| compound | space group | method | formation energy [eV/atom] |
|---|---|---|---|
| Ti2Rh2Co3Ni | Fmmm | GGA-PBEsol | -0.43 |